DFT results

Task: estimate the HISS result for L12 NbRh3 (-1% (111) biaxial strain).
Answer: electronic DOS in a window of about ±0.2 eV centered on the Fermi energy 0.312 states/eV per atom, mean carrier speed at the Fermi energy 7.510 10⁵ m/s, E_strained − E_unstrained 6.071 meV/atom and average in-plane stress (tensile positive) -7.111 GPa

Task: estimate the HSE03 result for CuGaLaNi [R3m] (+3% strain along [1-100], no Poisson relaxation).
Answer: electronic DOS in a window of about ±0.2 eV centered on the Fermi energy 0.644 states/eV per atom, mean carrier speed at the Fermi energy 4.261 10⁵ m/s, E_strained − E_unstrained 7.018 meV/atom and uniaxial stress (tension positive) 3.819 GPa

Task: estimate the LDA result for Au3Mg2Sb [P-3m1].
Answer: electronic DOS in a window of about ±0.2 eV centered on the Fermi energy 0.291 states/eV per atom

Task: estimate the vdW-DF-cx result for IrMgNiSc [F-43m].
Answer: electronic DOS in a window of about ±0.2 eV centered on the Fermi energy 0.371 states/eV per atom and mean carrier speed at the Fermi energy 4.095 10⁵ m/s